DFT results

crystal & symmetry & case & method & remark & ²⁷Al Fermi contact coupling A$_{iso}$ [MHz] & ²⁷Al dipolar hyperfine coupling b (A$_∥$ = a$_{iso}$ + 2b) [MHz] \\
\hline
wurtzite AlN & P63mc & Ge on Al's site next to Ge on Al's site, charge -1, spin 1/2, about Cs symmetry, nucleus: Al with 4 N at 1.82 to 1.90 Å, 4.42 Å from the atom with the most spin, mean of 2 alike & r²SCAN on HSE06 geometries & this charge is never the stable one; the isotropic part lacks core polarization & 6.88 & 0.18 \\
alpha-Al$_2$O$_3$ & R-3c & $\mathrm{Ca_{Al}}$–$\mathrm{Ge_{Al}}$ pair, charge +2, spin 1, about C1 symmetry, nucleus: Al with 6 O at 1.80 to 2.19 Å, 2.19 Å from the atom with the most spin & r²SCAN on HSE06 geometries & the isotropic part lacks core polarization & -8.88 & 0.15 \\